Within HSE, interstitial C near the interface of SiO2 on 4H-SiC(1-100) (5.1 Å into the amorphous SiO2 from interface 2, bonded to 1 O + 1 Si at charge +2, bonded to 1 O + 2 Si at charge -2, Fermi level at the VBM of 4H-SiC, against graphite) (remark: one site in one model; includes a wider rearrangement of the stack; its depth differs with its charge; not checked against measurements) is found to have a formation energy of the defect with charge q = -1 of 7.55 eV and a formation energy of the defect with charge q = -2 of 12.16 eV.

Zn_Si close to the interface of the a-SiO₂/a-InGaZnO₄ heterostructure, model no. 2 (1.9 Å into the amorphous SiO2 from interface 2, at a site bonded to 4 O, Fermi level at the VBM of amorphous InGaZnO4, against hcp Zn and Si) was studied in HSE (remark: one site in one model; includes a wider rearrangement of the stack; not converged with the cell's size; a hybrid's energy for a metal is a doubtful reference; not checked against measurements), where its formation energy of the defect with charge q = -2 equals 10.75 eV.

adsorbed Ir(CH₂CHCH₂)(CH₂CHCH) on Ir(100) was studied in optB88-vdW//rev-vdW-DF2 (remark: the same calculation in rev-vdW-DF2 missed its lab check), where its reaction energy of formation from solid iridium, gaseous CH₄ and gaseous H₂ equals 3.81 eV.

Within RPBE//rev-vdW-DF2, CHOH adsorbed on Rh(211) precovered with 5.6 Cl per nm² (1.07 nm² cell) (remark: the same calculation in rev-vdW-DF2 missed its lab check on clean surfaces) is found to have a formation energy w.r.t. CH₄(g) + H₂O(g) + H₂(g) of 2.06 eV.

Within RPBE//rev-vdW-DF2, Ru(Me-amd)(CO)2 adsorbed on Al/Ru-terminated RuAl(110) (Me-amd: N,N'-dimethylacetamidinate) (remark: the same calculation in rev-vdW-DF2 missed its lab check) is found to have a ΔE_f (vs. Ru(s), CH₄(g), NH₃(g), H₂O(g), H₂(g)) of 8.41 eV.

CH3CH2O adsorbed on Mo(110) precovered with 2.3 (Cp) per nm² (1.75 nm² cell) was studied in rev-vdW-DF2 (remark: this method missed its lab check on clean surfaces), where its formation energy w.r.t. CH₄(g) + H₂O(g) + H₂(g) equals 0.00 eV.